First-principles data

With r²SCAN, we obtain for alpha-Ta2C (P-3m1) a net spin moment of 0.0 μB per atom.
With r²SCAN, we obtain for Pd₅CdAs (P4/mmm, #123) a net spin moment of 0.0 μB per atom.
With r²SCAN, we obtain for AgInSnS₄ (P4₁22, #91) a net spin moment of 0.0 μB per atom.
Calculations on KInAl₂Te₄ (I422, #97) with HSE yield a net spin moment of 0.0 μB per atom.
With r²SCANh, we obtain for Li3SbSe4 (Pmn21) a net spin moment of 0.0 μB per atom.
With r²SCAN+rVV10, we obtain for LaBiSb (P4/nmm) a net spin moment of 0.0 μB per atom.
Calculations on Ta4Tc (I4/m) with r²SCAN yield a net spin moment of 0.0 μB per atom.
Calculations on LiSiON (Pca2₁, #29) with r²SCAN yield a net spin moment of 0.0 μB per atom.